Simulation summary

Within r2SCAN meta-GGA, ScSnTe3 in P21/m is found to have a density ρ of 5.52 g/cm³, a ΔE vs. competing phases of 44 meV atom⁻¹, a cohesion energy of 3.61 eV/atom and a density of states at the Fermi level of 0.36 per eV per atom. PbTiO4 in #88 was studied in r2SCAN+rVV10, where its density ρ equals 7.73 g/cm³, its ΔE vs. competing phases equals 80 meV atom⁻¹ and its cohesion energy equals 5.36 eV/atom. Ba2MnTe3 in #62 was studied in r2SCAN+rVV10, where its density ρ equals 5.43 g/cm³, its ΔE vs. competing phases equals -19 meV atom⁻¹ and its cohesion energy equals 4.19 eV/atom. In3WO7 in Cmcm was studied in r2SCAN meta-GGA, where its density ρ equals 7.60 g/cm³, its ΔE vs. competing phases equals 89 meV atom⁻¹, its cohesion energy equals 5.06 eV/atom and its density of states at the Fermi level equals 0.21 per eV per atom. GdVO3 in Pnma was studied in r2SCAN meta-GGA, where its density ρ equals 7.40 g/cm³ and its cohesion energy equals 6.69 eV/atom. Measurements on GdVO3 (Pnma) find a density of 7.41 g/cm³ (perovskite, from unit-cell volume). Within r2SCAN+rVV10, CdSnF6 in #148 is found to have a density ρ of 5.06 g/cm³, a ΔE vs. competing phases of -58 meV atom⁻¹ and a cohesion energy of 3.94 eV/atom. Sc3RuC4 in Immm was studied in r2SCAN meta-GGA, where its density ρ equals 5.13 g/cm³, its ΔE vs. competing phases equals -93 meV atom⁻¹, its cohesion energy equals 6.69 eV/atom and its density of states at the Fermi level equals 0.33 per eV per atom. KDyTe2 in #166 was studied in optB86b-vdW, where its density ρ equals 5.45 g/cm³ and its ΔE vs. competing phases equals -147 meV atom⁻¹. Pb7MnZr8O24 in #6 was studied in DFT (PBEsol), where its density ρ equals 7.85 g/cm³ and its ΔE vs. competing phases equals 69 meV atom⁻¹. Within r2SCAN+rVV10, Sc3Ge7 in Cmmm is found to have a density ρ of 5.96 g/cm³, a ΔE vs. competing phases of 62 meV atom⁻¹, a cohesion energy of 4.60 eV/atom and a density of states at the Fermi level of 0.31 per eV per atom. SrMn2As2 in #139 was studied in r2SCAN meta-GGA, where its density ρ equals 5.28 g/cm³, its ΔE vs. competing phases equals 5 meV atom⁻¹ and its cohesion energy equals 3.72 eV/atom. GaSiSe in R-3m was studied in r2SCAN+rVV10, where its density ρ equals 4.22 g/cm³, its ΔE vs. competing phases equals 4 meV atom⁻¹ and its cohesion energy equals 3.96 eV/atom. Within r2SCAN meta-GGA, ZrGeSi in Cmcm (no spin) is found to have a density ρ of 6.06 g/cm³, a cohesion energy of 5.37 eV/atom and a density of states at the Fermi level of 0.215 per eV per atom. Within r2SCAN+U, fresnoite-type Rb2V3O8 is found to have a density ρ of 3.38 g/cm³ and a ΔE vs. competing phases of -25 meV atom⁻¹. MnIn8(PF6)7F6 in #1 was studied in r2SCAN meta-GGA, where its density ρ equals 3.67 g/cm³, its ΔE vs. competing phases equals 88 meV atom⁻¹ and its cohesion energy equals 3.98 eV/atom. KIn2Sb2 in #12 was studied in r2SCAN+rVV10, where its density ρ equals 5.04 g/cm³, its cohesion energy equals 2.70 eV/atom and its density of states at the Fermi level equals 0.17 per eV per atom. SrPb7Al16Te32 in #97 was studied in HSEsol, where its density ρ equals 5.76 g/cm³ and its ΔE vs. competing phases equals 5 meV atom⁻¹. Within r2SCAN meta-GGA, Ti3CdC2 MAX phase is found to have a density ρ of 5.81 g/cm³, a ΔE vs. competing phases of -8 meV atom⁻¹, a cohesion energy of 5.84 eV/atom and a density of states at the Fermi level of 0.34 per eV per atom. HfGeTe4 in #36 was studied in vdW-DF-cx, where its density ρ equals 7.40 g/cm³ and its ΔE vs. competing phases equals -5 meV atom⁻¹. Experiment gives HfGeTe4 (Cmc21) a density of 7.35 g/cm³ (orthorhombic, 113 K, X-ray density). Ba3YMg4 in P4/mmm was studied in r2SCAN meta-GGA, where its density ρ equals 3.30 g/cm³, its ΔE vs. competing phases equals 42 meV atom⁻¹, its cohesion energy equals 2.17 eV/atom and its density of states at the Fermi level equals 0.70 per eV per atom. Ge2Sb2Se5 in #164 was studied in r2SCAN+rVV10, where its density ρ equals 5.80 g/cm³, its ΔE vs. competing phases equals 41 meV atom⁻¹ and its cohesion energy equals 3.24 eV/atom. TlBSe3 in #9 was studied in r2SCAN meta-GGA, where its density ρ equals 5.97 g/cm³, its ΔE vs. competing phases equals 5 meV atom⁻¹ and its cohesion energy equals 3.47 eV/atom. CrB-type SrGe in Cmcm was studied in r2SCAN meta-GGA, where its density ρ equals 4.62 g/cm³, its ΔE vs. competing phases equals -47 meV atom⁻¹, its cohesion energy equals 3.56 eV/atom and its density of states at the Fermi level equals 0.26 per eV per atom. Within r2SCAN meta-GGA, MgPtSi in #62 is found to have a density ρ of 8.56 g/cm³, a ΔE vs. competing phases of 2 meV atom⁻¹, a cohesion energy of 4.79 eV/atom and a density of states at the Fermi level of 0.27 per eV per atom.